Simulation summary

With r²SCAN, we obtain for silicon on the phosphorus sublattice at the In-core 90° Shockley partial dislocation in InP (space group F-43m, no. 216) (Burgers vector 1/6⟨112⟩, line along ⟨110⟩, glide plane (111), core structure: glide set, with the double-period reconstruction, one defect per 16.7 Å of line) (remark: this method missed its lab check in Si) a segregation energy to the dislocation for charge state 0, sign chosen so that positive means attraction of 0.86 eV.
Calculations on a defect pair of a Cd dopant on a Ga site and a Zn dopant on a Ga site (Cd_Ga–Zn_Ga) in GaN (ground-state configuration in each charge state) with HSE06 (remark: not checked against measurements) yield a ΔE_f (q = 0) at a hydrostatic volume change ΔV/V_0 = -1.5% of 189 meV, a ΔE_f (q = 0) at a hydrostatic volume change ΔV/V_0 = +1.5% of -188 meV, a change in defect formation energy at -2% biaxial strain in the (001) plane for charge state 0 of 205 meV, a change in defect formation energy at +2% biaxial strain in the (001) plane for charge state 0 of -291 meV, a change in defect formation energy at -1% strain under uniaxial stress along [100] for charge state 0, most favorable orientation of 22 meV and a change in defect formation energy at +1% strain under uniaxial stress along [100] for charge state 0, most favorable orientation of -61 meV.
Calculations on one impact of a neutral 25 eV H atom on (2×1)-reconstructed silicon (100) surface with one hydrogen atom bonded to each dimer atom (straight down the normal, aimed 1.92 Å off the Si atom sitting 1.2 Å below the top and 0.14 Å off the Si atom sitting 2.5 Å below the top, slab at 0 K, at the point of strongest force on the projectile) with r2SCAN+rVV10 on r2SCAN geometries (remark: not checked against measurements; the pseudopotentials make the closest collision's repulsion too low; one trajectory, not a mean) yield a potential energy V (zero for the slab at rest with the projectile far away) of 22.70 eV.
With r2SCAN on HSE06 geometries, we obtain for a defect pair of a N dopant on an O site and a N dopant on an O site (N_O–N_O) in cubic Y2O3 (charge +3, spin 1/2, about C1 symmetry, nucleus: O with 4 Y at 2.27 to 2.33 Å, 2.96 Å from the atom with the most spin) (remark: in a test radical the isotropic part was over 25% off the all-electron value) a ¹⁷O isotropic hyperfine coupling constant of -2.36 MHz and a ¹⁷O dipolar hyperfine coupling T (A∥ = a_iso + 2T) of -1.33 MHz.
With LAK ΔSCF on r2SCAN geometries, we obtain for an O atom (bonded to 3 Hf at 2.11 to 2.25 Å and 1 Ta at 2.23 Å; 3.8 Å from the defect's centre; 2.2 Å into the monoclinic HfO2(001) from the electrode's outer plane) at an O vacancy (2.1 Å into the monoclinic HfO2(001) from the electrode's outer plane) in a stack of m-HfO2(001) between two TaC(001) contacts (remark: atoms' shifts narrowly missed their lab check; one small model of the interface; the stack has a lower, rebuilt form; atoms move off their sites; the shift's zero is unsure by a few tenths of an eV) an O 1s core-level binding-energy shift ΔE_B from the mean peak position 3 to 5.5 Å from the metal in monoclinic HfO2(001) with the defect absent of -0.45 eV.
Calculations on an O atom (bonded to 1 In and 3 Ga; to 1 In and 2 Ga without the defect; 3.49 Å from the defect) at an O vacancy (charge +2; the missing O was bonded to 2 In and 2 Ga; nearest metals Ga at 2.3 Å, In at 2.3 Å, Ga at 2.4 Å, In at 2.6 Å and Ga at 3.4 Å) in amorphous oxide of In and Ga in the atomic ratio 3:1 with r²SCAN (remark: not checked against measurements; a learned potential made the glass; includes a lasting rearrangement of the glass; without the cell's charged background, about 0.2 eV higher per unit of positive charge; with the core hole its sign may differ) yield an O 1s binding energy shift without final-state effects, relative to the O average in the defect-free film of 0.09 eV and a change in the atom's initial-state O 1s binding energy on introducing the defect of -0.01 eV.
Calculations on a defect pair of a Ge dopant on an Al site and a Li dopant on an Al site (Ge_Al–Li_Al) in AlN (ground-state configuration in each charge state) with r²SCAN (remark: not checked against measurements) yield a minimum principal component of the elastic dipole tensor, charge state -1, Fermi level at the valence band maximum (positive for expansion) of -2.4 eV, a middle of the three eigenvalues of the elastic dipole P, charge state q = -1, Fermi level pinned at the VBM, P > 0 for expansion of 8.2 eV and a largest eigenvalue of the defect force-dipole tensor at charge -1, with the Fermi level at the valence band edge (positive when the defect expands the lattice) of 8.5 eV.
With DD-RSH-CAM, we obtain for a P interstitial defect (P_i) in ordered GeSe0.25S0.75 (space group P-1, no. 2) (alloy with an ordered atomic arrangement) (remark: a lower state may be missing; may be too deep; a charge may not be stable; a less sure level; this method missed its lab check) a (0/+) defect level above the top of the valence band of 0.26 eV and a (0/+) defect level below the bottom of the conduction band of 1.31 eV.
Calculations on interstitial H near the interface of Al2O3 on In-terminated InAs(001) (2.0 Å into the InAs from interface 2, the lower cation-terminated (001) face of InAs against Al2O3, bonded to 1 As at charge +1, bonded to 1 In at charge -1) with HSE06 (remark: one site in one model; shallow levels aren't counted; includes a wider rearrangement of the stack) yield a charge state stable throughout the band gap of InAs of 1 e.
With rev-vdW-DF2, we obtain for COOH adsorbed on Mo(110) precovered with 1.1 PhMe per nm² (surface cell area 1.75 nm²) a net QTAIM charge on the adsorbate of -1.05 e, a change in work function due to adsorption of 0.00 eV and a highest harmonic vibrational frequency of the adsorbate of 3563 cm⁻¹.
With r2SCAN+rVV10, we obtain for one O atom on free-standing graphene with a single C vacancy whose 3 rim atoms are replaced by N (remark: bonds of the sheet break open) a ΔZPE of the barrier for passing through the sheet, from the landing site of 0.02 eV.
With r²SCAN, we obtain for an O atom (bonded to 3 Ga; 3.03 Å from the defect) at an O vacancy (charge 0; the missing O was bonded to 1 In and 2 Ga; nearest metals Ga at 1.5 Å, Ga at 1.7 Å, In at 2.2 Å, Ga at 3.5 Å and Ga at 3.6 Å) in amorphous oxide of In and Ga in the atomic ratio 1:5 (remark: such values missed their lab check; a learned potential made the glass) a ¹⁷O C_Q of 5.19 MHz and an electric field gradient asymmetry parameter of 0.39.
With RPBE//r2SCAN+rVV10, we obtain for the reaction NH3(g) → N(surface) + 3/2 H2(g) on N-covered Ir(100) at a coverage of 10.2 N atoms/nm², starting from the clean surface (1.18 nm² surface cell) (remark: r2SCAN+rVV10 missed its lab check; a rebuilt layer, which a real surface needn't reach) an average ΔE of reaction over the coverage range from zero to the present coverage of 1.34 eV.
With LAK ΔSCF on r2SCAN geometries, we obtain for a Zn atom (with a share of the trapped electrons; neighbours O at 1.94, 2.08 and 2.32 Å; H at 1.75 Å; nearest metal Ga at 2.53 Å; 1.33 Å from the defect) at an O vacancy holding one H (charge -1; as H on metal; the missing O was bonded to 1 In, 1 Ga and 2 Zn; nearest metals Zn at 1.3 Å, Ga at 1.9 Å, Zn at 1.9 Å, In at 2.6 Å and Ga at 3.2 Å) in non-crystalline InGaZnO4 formed by cooling at 3 kelvin per picosecond (remark: not checked against measurements; a learned potential made the glass; it may ionize in a larger cell; metals trap two of the electrons, and in HSE06 such forms are almost never as stable as charge +1; without the cell's charged background, about 0.2 eV higher per unit of positive charge) a Zn 2p XPS binding energy shift vs. the mean over Zn atoms in the defect-free film of -0.10 eV.
With HSE06, we obtain for a defect pair of a Ge dopant on a La site and a Si dopant on a La site (Ge_La–Si_La) in hexagonal La2O3 (ground-state configuration in each charge state) (remark: not checked against measurements) a defect relaxation volume for q = 0 of -5.7 Å3, a slope of the defect formation energy versus biaxial strain in the (001) plane (tensile positive) for charge state 0 of 337 meV/%, a dE_f/dε for uniaxial stress ∥ [100] (ε > 0 in tension, q = 0, min. over orientations) of 22 meV/% and a dE_f/dε for uniaxial stress ∥ [100] (ε > 0 in tension, q = 0, max. over orientations) of 75 meV/%.
Calculations on the reaction Fe* + F* + CH4(g) → Fe(CH3)* + HF(g) at a top Fe atom (originally bonded to 5 F) on FeF3(01-12) at its fivefold site (1.33 nm² cell) with HSE06-D3(BJ)//r2SCAN+rVV10 (remark: not checked against measurements; its electronic state is in doubt) yield a ΔE_uptake of the ligand of 1.55 eV.
With r2SCAN+rVV10, we obtain for layered hexagonal (held flat) AlN with Y on 8.33% of the cation sites (clamped to the wurtzite phase's (0001) plane at 0% biaxial strain, one quasi-random Al44Y4N48 cell) (remark: not checked against measurements) an energy relative to the wurtzite film of 408.0 meV per formula unit.
Calculations on an O vacancy near the interface of orthorhombic HfO2(100) on amorphous Al2O3 (1.0 Å into the amorphous Al2O3 from interface 2, at a site bonded to 2 Al + 1 Hf) with HSE06 (remark: one site in one model; this method missed its lab check) yield a vertical +1 → 0 transition level above the valence band maximum of orthorhombic HfO2 of 5.13 eV, a lattice relaxation energy following the vertical +1 → 0 transition of 1.33 eV, a vertical 0 → +1 transition level above the valence band maximum of orthorhombic HfO2 of 2.31 eV, a lattice relaxation energy following the vertical 0 → +1 transition of 1.49 eV and a ΔQ between the relaxed geometries of charge states +1 and 0 of 4.8 amu^½ Å.
Calculations on the ligand transfer O* + SiF4 → O-SiF3* + F*, which hands F to a top Ti atom (originally bonded to 5 O) on bare rutile TiO2(110) (1.15 nm² cell) with r2SCAN+rVV10 (remark: sensitive to the slab's thickness) yield a zero-point energy correction to the activation barrier, relative to the adsorbed state of -0.01 eV, a ΔZPE of the transition state relative to the separated reactants of 0.01 eV, a ZPVE correction to the adsorption energy before reaction of 0.03 eV and a ZPVE correction to ΔE_rxn (product relative to separated reactants) of 0.03 eV.
With RPBE//rev-vdW-DF2, we obtain for CHCHCCHC(a) → CHCHCCC(a) + H(a) on CoSi2(110)-Co/Si (remark: not checked against measurements) an energy change of the surface reaction, each species adsorbed on its own of 0.56 eV.
Calculations on a defect pair of an Al substitutional and an O substitutional (Al_C–O_C) in diamond (C) (charge 0, spin 1/2, about Cs symmetry, nucleus: O with 2 C at 1.45 Å and 1 Al at 1.71 Å, part of the defect, 2.09 Å from the atom with the most spin) with PBEsol on HSE06 geometries yield a ¹⁷O isotropic hyperfine coupling constant of -196 MHz, a ¹⁷O dipolar hyperfine coupling T (A∥ = a_iso + 2T) of -12.3 MHz, an eQV_zz/h at the ¹⁷O nucleus of -10.5 MHz and a Voronoi atomic spin population ρ of 0.092 electrons.
Calculations on the reaction Al(NH2)* + F* + NH3(g) → Al(NH2)2* + HF(g) at the added Al atom (originally bonded to 5 F) on α-AlF3(01-12) with one extra AlF3 formula unit (1.92 nm² surface cell) with ωB97M-V//r2SCAN+rVV10 (remark: not checked against measurements) yield a ΔE_uptake of the ligand of 0.40 eV.
Calculations on the reaction Y* + 3 F* + 3 HCOOH(g) → Y vacancy + Y(HCOO)3(g) + 3 HF(g) at a top Y atom (originally bonded to 8 F) on (010)-oriented YF3 surface (1.66 nm² surface cell) with HSE06-D3(BJ)//r2SCAN+rVV10 (remark: r2SCAN+rVV10 missed its lab check on which materials etch) yield an overall energy of reaction per atom etched of 5.34 eV.
Calculations on the removal of one surface atom as Zr(g) on initially bare ZrN(100), after replacing 4.8 N per nm² by 2 O each (0.84 nm² cell) with r2SCAN+rVV10 (remark: not checked against measurements; a rebuilt layer, which a real surface needn't reach; an upper bound) yield a lowest removal energy found among the sites, with any ligands supplied by the surface of 7.31 eV.
With r2SCAN+rVV10, we obtain for the reaction Me* + H* → CH4 (ligand's removal by adsorbed hydrogen; following CH4 → Me* + H*) on bare Co(0001) (0.84 nm² cell) (remark: not checked against measurements) a reaction energy ΔE_r to the isolated products of 0.51 eV, an energy of reaction to the adsorbed products (desorption not included) of 0.36 eV and a desorption energy of the gas-phase product of 0.15 eV.
With r2SCAN+rVV10, we obtain for a shorted FeCAP made of (001)-oriented Pca21 Hf0.5Zr0.5O2 and Mo(110) electrodes (8 cation planes thick, ordered alloy, bcc Mo strained to fit the film, single domain, polarization counted from cubic fluorite, with Sn in place of all the outermost cations at its top interface, polarized away from the top interface, at the interface that the polarization points toward) (remark: not checked against measurements; an interface reacted; the film reconstructed here) an interfacial separation (outermost film cations to first electrode plane) of 2.61 angstrom, a buckling of the interfacial electrode plane of 0.29 angstrom, a Q_Bader/A of the electrode's nearer half of 0.55 e/nm², a Bader atomic charge averaged over the film's outermost O atoms of -1.26 e and a maximum height of the film's O atoms above its outermost cation plane of 1.08 angstrom.
Calculations on the surface reaction W(CH3)6_ads → W(CH2)(CH3)5_ads + H_ads on single-crystal W(110) with harmonic transition-state theory on rev-vdW-DF2 (remark: this method missed its lab check on barriers) yield a log10(k_rev/s⁻¹) at 300 °C, per site at unit coverages of -17.2.
With collision-limit rate theory on PW6B95-D3(BJ)//ωB97X-D3(BJ), we obtain for the bimolecular gas-phase exchange TaH3I2 + AlH3 → TaH4I + AlH2I (remark: not checked against measurements; no saddle was found, and the real rate may be far lower; one step's saddle wasn't found in DFT; the pair may be trapped as a complex) a log10 of an upper limit on the rate constant (cm³ molecule⁻¹ s⁻¹) at 100 °C in the high-pressure limit of -15.0, a log10 of an upper limit on the rate constant (cm³ molecule⁻¹ s⁻¹) at 200 °C in the high-pressure limit of -13.6, a log10 of an upper limit on the rate constant (cm³ molecule⁻¹ s⁻¹) at 300 °C in the high-pressure limit of -12.7 and a log10 of an upper limit on the rate constant (cm³ molecule⁻¹ s⁻¹) at 400 °C in the high-pressure limit of -12.0.
Calculations on one impact of a neutral 15 eV Ar atom on monolayer of WSe2 (incident along the normal, aimed at a point 0.1 Å from the highest W atom, on a line that passes 1.84 Å from Se at the top and 1.87 Å from Se at the top, slab at 0 K) with r2SCAN molecular dynamics (remark: not checked against measurements; one trajectory, not a mean) yield a number of ruptured substrate bonds in the final configuration of 0.00.
With RPBE//rev-vdW-DF2, we obtain for HCOOH on the (10-15) face of ruthenium precovered by 1,3-cyclohexadiene at 1.2 per nm² (1.69 nm² cell, chd: 1,3-cyclohexadiene) (remark: the same calculation in rev-vdW-DF2 missed its lab check on clean surfaces) a binding energy to the surface (negative if bound) of -0.31 eV.
With HSE06 on r2SCAN geometries, we obtain for a Zn atom (bonded to 4 O; 3.54 Å from the defect) at interstitial H (charge +1; as a hydroxyl; nearest metals Ga at 2.5 Å, Zn at 2.6 Å, Ga at 3.2 Å, Zn at 3.3 Å and Ga at 3.3 Å) in amorphous oxide of Ga and Zn in the atomic ratio 2:1 (remark: such values missed their lab check; a learned potential made the glass; includes a lasting rearrangement of the glass) a ⁶⁷Zn NMR quadrupolar coupling parameter C_Q of 47.3 MHz.
Calculations on Sr+Sn co-substituted rocksalt AlN (cation-site fractions: 8.33% Sr, 8.33% Sn) (zero external stress, random alloy modelled by one Al40Sr4Sn4N48 SQS) with r2SCAN+rVV10 yield a mean Bader charge on Al atoms of 2.52 e, a mean Bader charge on Sn atoms of 2.20 e, a mean Bader charge on Sr atoms of 1.38 e and a mean Bader charge on N atoms of -2.40 e.